CuPdS2 (Pmna); r2SCAN; copper 3d occupation number per atom: 9.5; centre of gravity of the occupied Cu 3d states with respect to the Fermi energy: -3.00 eV; palladium 4d occupation number per atom: 8.9; centre of gravity of the occupied Pd 4d states with respect to the Fermi energy: -3.01 eV; sulfur 3p occupation number per atom: 4.6; centre of gravity of the occupied S 3p states with respect to the Fermi energy: -4.08 eV
TaNbMoMn (F-43m); r2SCAN; manganese 3d occupation number per atom: 5.8; centre of gravity of the occupied Mn 3d states with respect to the Fermi energy: -1.69 eV
BaCu2Al (P63/mmc); r2SCAN; barium 5p occupation number per atom: 6.0; centre of gravity of the occupied Ba 5p states with respect to the Fermi energy: -14.07 eV; copper 3d occupation number per atom: 9.8; centre of gravity of the occupied Cu 3d states with respect to the Fermi energy: -3.16 eV; aluminum 3p occupation number per atom: 3.1; centre of gravity of the occupied Al 3p states with respect to the Fermi energy: -2.29 eV
BaLa3Ag4 (P4/mmm); r2SCAN; silver 4d occupation number per atom: 9.8; centre of gravity of the occupied Ag 4d states with respect to the Fermi energy: -4.98 eV
Cr2Se9 (C2/c); r2SCAN+rVV10; chromium 3d occupation number per atom: 4.9; barycentre of the filled part of the Cr 3d band referenced to the valence band edge Ev: -2.47 eV; selenium 4p occupation number per atom: 4.2; barycentre of the filled part of the Se 4p band referenced to the valence band edge Ev: -3.41 eV
VRuB (P-62m); r2SCAN; vanadium 3d occupation number per atom: 3.8; centre of gravity of the occupied V 3d states with respect to the Fermi energy: -2.75 eV; ruthenium 4d occupation number per atom: 7.2; centre of gravity of the occupied Ru 4d states with respect to the Fermi energy: -4.04 eV; boron 2p occupation number per atom: 2.6; centre of gravity of the occupied B 2p states with respect to the Fermi energy: -4.41 eV
CaRh6Sb4 (P-6m2); r2SCAN; rhodium 4d occupation number per atom: 8.5; centre of gravity of the occupied Rh 4d states with respect to the Fermi energy: -2.63 eV; antimony 5s occupation number per atom: 1.5; centre of gravity of the occupied Sb 5s states with respect to the Fermi energy: -10.53 eV; antimony 5p occupation number per atom: 3.3; centre of gravity of the occupied Sb 5p states with respect to the Fermi energy: -4.41 eV
Mg6PdGa (I4/mmm); r2SCAN; palladium 4d occupation number per atom: 9.6; centre of gravity of the occupied Pd 4d states with respect to the Fermi energy: -3.30 eV; gallium 4s occupation number per atom: 1.7; centre of gravity of the occupied Ga 4s states with respect to the Fermi energy: -6.42 eV; gallium 4p occupation number per atom: 3.5; centre of gravity of the occupied Ga 4p states with respect to the Fermi energy: -2.90 eV
Ca3Rh (P63/m); r2SCAN; rhodium 4d occupation number per atom: 9.1; centre of gravity of the occupied Rh 4d states with respect to the Fermi energy: -1.81 eV
NiAuGa (Cmcm); r2SCAN; gallium 4p occupation number per atom: 2.4; centre of gravity of the occupied Ga 4p states with respect to the Fermi energy: -4.30 eV
Rb2CuVCl6 (P-3m1); r2SCAN+U+rVV10; chlorine 3p occupation number per atom: 5.6; barycentre of the filled part of the Cl 3p band referenced to the valence band edge Ev: -3.69 eV
barium hexahydroxocuprate(II) (Ba2Cu(OH)6) (P21/c); r2SCAN+U; barium 5p occupation number per atom: 5.9; barycentre of the filled part of the Ba 5p band referenced to the valence band edge Ev: -10.71 eV; copper 3d occupation number per atom: 9.2; barycentre of the filled part of the Cu 3d band referenced to the valence band edge Ev: -3.18 eV; oxygen 2p occupation number per atom: 5.2; barycentre of the filled part of the O 2p band referenced to the valence band edge Ev: -2.69 eV
Ba3LaIrO6 (R-3c); r2SCAN; barium 5p occupation number per atom: 5.9; barycentre of the filled part of the Ba 5p band referenced to the valence band edge Ev: -12.29 eV; lanthanum 5d occupation number per atom: 1.3; barycentre of the filled part of the La 5d band referenced to the valence band edge Ev: -3.60 eV; lanthanum 4f occupation number per atom: 0.3; barycentre of the filled part of the La 4f band referenced to the valence band edge Ev: -2.67 eV
C11H19NO (P21); r2SCAN+rVV10; carbon 2p occupation number per atom: 2.9; barycentre of the filled part of the C 2p band referenced to the valence band edge Ev: -4.56 eV; hydrogen 1s occupation number per atom: 0.7; barycentre of the filled part of the H 1s band referenced to the valence band edge Ev: -5.12 eV; oxygen 2p occupation number per atom: 4.8; barycentre of the filled part of the O 2p band referenced to the valence band edge Ev: -3.33 eV
C24H16N2 (P-1); r2SCAN+rVV10; carbon 2p occupation number per atom: 2.8; barycentre of the filled part of the C 2p band referenced to the valence band edge Ev: -4.96 eV; hydrogen 1s occupation number per atom: 0.7; barycentre of the filled part of the H 1s band referenced to the valence band edge Ev: -5.98 eV; nitrogen 2p occupation number per atom: 3.5; barycentre of the filled part of the N 2p band referenced to the valence band edge Ev: -3.76 eV
FeRhP6 (C2/m); r2SCAN; iron 3d occupation number per atom: 7.0; centre of gravity of the occupied Fe 3d states with respect to the Fermi energy: -1.91 eV; rhodium 4d occupation number per atom: 8.2; centre of gravity of the occupied Rh 4d states with respect to the Fermi energy: -3.31 eV; phosphorus 3p occupation number per atom: 3.4; centre of gravity of the occupied P 3p states with respect to the Fermi energy: -4.08 eV